DFT results

We ran PBEsol on ordered Zr$_{0.5}$Ti$_{0.5}$O$_2$ [I4$_1$/a] (remark: doubtful: the cell and its end members may not have kept one structure) and found that its energy of mixing from ZrO2 and TiO2 in the P42/nmc structure is -54.20 meV/atom.